DFT results

formula	space group	system	theory	remark	result
monoclinic HfSi2O6	C2/c	point defect V_{O}⁰ (site 1 of 3), 36-atom cell, chemical potentials of the pure elements	DFT-LDA	doubtful: it includes the strain energy of another functional's geometry	E_f 6.9 eV
tetragonal GaPd2SrSi	P4/nmm	(100) facet, 6.4 Å thick film	hybrid DFT (HSE06)	-	DOS within ~0.2 eV of E_F 0.435 states/eV per atom
orthorhombic Cu2La2O5	Pbam	(100) facet, 5.4 Å thick film	PBEsol+DMFT	-	maximum dynamically screened moment of a d shell in the paramagnetic state 0.186 Bohr magnetons; highest instantaneous on-site magnetic moment of the d electrons 0.922 Bohr magnetons; quasiparticle mass renormalization 1.240
W3B2	P4/mbm	neutral B vacancy, 30-atom cell	hybrid DFT (HSE06)	-	DOS within ~0.4 eV of E_F 0.347 states/eV per atom